Computed values

1. single W atom adsorbed on Mo(110) with 1/4 of the top-layer Mo atoms replaced by W: DFT-PBEsol (remark: not checked against measurements; the added element's arrangement is assumed) adatom migration barrier for hopping in the most favorable direction 0.794 eV
2. Ir self-adatom on Ir(111) with 25 at.% Ru in the outermost layer: RPBE (remark: not checked against measurements; the added element's arrangement is assumed) adatom migration barrier for hopping in the most favorable direction 0.412 eV
3. single Co adatom on the Cu(100) surface whose outermost layer is one-quarter Mn: RPBE (remark: not checked against measurements; the added element's arrangement is assumed) adatom migration barrier for hopping in the most favorable direction 0.619 eV, exchange diffusion barrier with a surface atom 0.725 eV
4. Ir/β-Si<sub>3</sub>N<sub>4</sub>(0001) (single adatom, clean surface): rev-vdW-DF2 (remark: the same calculation in r2SCAN+rVV10 missed its lab check on barriers; the surface is metastable, as it has a lower form) adatom migration barrier for hopping in the most favorable direction 2.622 eV